Calculations on the etch step *NbF4 + *F → NbF5(g) (the Nb is an adatom, and takes F from the terrace) on F-covered Nb(110) (7.3 F atoms per nm² on the terrace) (1.23 nm² supercell) with r2SCAN+rVV10 yield a Bader charge of the reacting F at the TS of -0.77 e.